Calculated properties

| Crystal | Symmetry | System | Functional | Remark | Result |
|---|---|---|---|---|---|
| BiSbTe3 | P2/m | barium replacing bismuth, an ordered alloy, with the pure elements as reservoirs | r2SCAN+rVV10 with HSE06 band edges | an unsure finite-size correction; not checked against measurements | defect formation enthalpy with the Fermi energy at midgap -2.81 eV; preferred defect charge q with the electron chemical potential at mid-gap -1 e |
| carbon | Fd-3m | substitutional platinum dopant, net spin 0 μB at charge +2 and 1 μB at charge +1 | DD-r2SCAN | such values missed their lab check | E(q = +2, Req of q = +1) − E(q = +2, Req of q = +2) 0.29 eV; Huang–Rhys factor on the q = +2 potential energy surface, starting from the q = +1 structure 9.1; effective phonon frequency ħΩ for charge state +2 in the +2/+1 configuration coordinate diagram 31 meV; E(q = +1, Req of q = +2) − E(q = +1, Req of q = +1) 0.28 eV; Huang–Rhys factor on the q = +1 potential energy surface, starting from the q = +2 structure 9.1; effective phonon frequency ħΩ for charge state +1 in the +2/+1 configuration coordinate diagram 30 meV |
| Sb in place of one Ta atom 3.3 Å below the N-terminated ε-TaN(10-11) surface | - | - | RPBE on rescaled rev-vdW-DF2 geometries | the same calculation in rev-vdW-DF2 missed its lab check on pure metals | Sb-on-Ta defect formation energy E_f (chemical potentials: gas-phase SbH3 − 3/2 H2 for Sb, elemental solid for Ta) 3.73 eV |
| C2 adsorbate on the IrAl(110) slab with mixed Al–Ir termination and a pre-existing Al adlayer of 15.6 atoms/nm² | - | 1.02 nm² cell | RPBE//rev-vdW-DF2 | the same calculation in rev-vdW-DF2 missed its lab check on clean surfaces; the surface itself rearranges | formation energy w.r.t. CH4(g) + H2(g) 4.75 eV; E_ads − E_ads(clean surface), positive if weaker 0.61 eV |
| amorphous phase of ZrSiO4 | - | reaction Si-O + H2 → Si-H + H-O of one molecule with one Si-O bond, at one 1.64 Å bond picked as typical, with the attacked Si bonded to 4 O, and the leaving O to 2 Si at an angle of 120° to the bond | r2SCAN+rVV10 | this method missed its lab check on reaction energies; a learned potential made the glass; other bonds change too; the search is unsure in glasses with a metal | ΔG of reaction at 25 °C, 1 bar per gas 2.28 eV; ΔG of reaction at 400 °C, 1 bar per gas 2.74 eV; ΔG of reaction at 900 °C, 1 bar per gas 3.36 eV |
| zinc-blende ZnS(110) with 1 ML of H2S (one per surface Zn), one-third dissociated into SH and H | - | band of the scissor of SH2 bonded to Zn (3 modes per cell) at the reacting site after the step S-H* + MoO2Cl2 → S-MoO2Cl* + HCl, 1.2 nm² cell | PBEsol | not checked against measurements; the product may have lower forms; rough, from few k-points | total in-plane IR intensity per cell (both components added) 390 km/mol |
| SiHCl2 on CoSi2(111) with Si termination and an Co precoverage of 5.4 per nm² | - | 1.12 nm² cell | r2SCAN+rVV10//rev-vdW-DF2 | the same calculation in rev-vdW-DF2 missed its lab check on clean surfaces; may include the slab's own magnetism | formation energy E_f with respect to gaseous HCl, SiH4 and H2 -3.97 eV; E_ads − E_ads(clean surface), positive if weaker -1.16 eV |
| gaseous BCl2(OEt) | - | name: dichloro(ethoxy)borane | binary-encounter-Bethe (BEB) theory on G0W0 levels//ωB97X-D3(BJ) | this method missed its lab check | maximum of the total ionization cross section σ_ion(E) for electron collisions 15.4 Å² |
| CHNH adsorbed on Al/Cu-terminated θ-CuAl2(101) | - | - | optB88-vdW//rev-vdW-DF2 | the same calculation in rev-vdW-DF2 missed its lab check | formation energy E_f with respect to gaseous CH4, NH3 and H2 1.32 eV |
| W(110) with one threefold-site O atom per two top-layer W atoms (2×1 periodicity) | - | C atom (in C6H14N; bonded to H, N and 2 C; C-N 1.50 Å, C-C 1.53 to 1.54 Å) of the adsorbed product of the step SiH3(NiPr2) → SiH3* + NiPr2*, coverage 0.88 per nm² | r2SCAN ΔSCF on r2SCAN+rVV10 geometries | its lab check passed, but had no case like this; the product may have lower forms | C 1s core-level binding energy relative to EF (calibrated against one experimental peak) 285.14 eV |
| HfSSe/ZrS2 van der Waals bilayer sliding from AbC AbC to AbC BcA stacking, upper HfSSe layer with Se facing ZrS2, S facing vacuum and Hf in between | - | sites lettered from the bottom, anions in capitals, strained to a common lattice | LDA | not checked against measurements | peak sliding shear stress from the AbC AbC stacking configuration 665 MPa |
| short-circuited LaNiO3(001)/HfO2(001)/LaNiO3(001) capacitor with a polar Pca2_1 film and NiO2-terminated electrodes | - | 8 cation planes thick, cubic perovskite LaNiO3 strained to fit the film, abrupt single-domain model, polarization counted from cubic fluorite | RPBE on r2SCAN+rVV10 geometries | not checked against measurements; the electrode is strained by up to 6.6%; an electrode reconstructed; sensitive to spin; a band edge is near the Fermi level in r2SCAN+rVV10, so carriers may spill into the film | internal electric field along the film normal (positive along the polarization) -0.3 MV/cm |